Calculated properties

Within r2SCAN with HSE06 band edges, an iron atom occupying a zinc lattice site (FeZn) in tetragonal LaZnSbO (P4/nmm, #129) is found to have a unpaired electrons (charge 0) of 4 and a unpaired electrons (charge -1) of 3. Within r2SCAN+rVV10, the (100) surface plane of cubic Ga₄Sb₃As (P4̄3m, #215) (terminated by a half layer of Sb, with 2 Ga beneath) is found to have a tensile surface stress averaged over directions of 1.3 N/m. orthorhombic KSc₂F₇ (Cmmm, #65) was studied in r2SCAN with HSE06 band edges (remark: only lower bounds), where its p type limit above valence band equals 0.82 eV and its n type limit below conduction band equals 0.28 eV. The (100) surface of UCo2P2 (P4/nmm) (ending in UCo2P2 over UCo2P2) was studied in r²SCAN, where its outer atoms move out from slab middle (U) equals -0.07 Å. Within r²SCAN, the (10-1) surface of Na2PdO3 (C2/m) (ending in O over Na2PdO, from the bulk band edges) is found to have an ionization potential of 4.79 eV. Within HSE06, a nitrogen atom occupying a selenium lattice site (NSe) in alpha-germanium selenide is found to have a transition level above valence band (+1/0) of 0.12 eV, a transition level below conduction band (+1/0) of 1.25 eV, a transition level above valence band (0/-1) of 0.20 eV and a transition level below conduction band (0/-1) of 1.17 eV. The (102) surface of ScZrIn2 (P4/mmm) (ending in ScZrIn2 over ScZrIn2) was studied in r²SCAN, where its moment within spheres of topmost atoms (Sc) equals 0.42 μB. BaMnSi (Cmcm) was studied in r2SCAN+rVV10, where its layer work function equals 2.21 eV, its layer thickness between outermost nuclei equals 5.50 Å, its layer spacing in the crystal equals 9.84 Å and its shortest contact between layers equals 4.82 Å.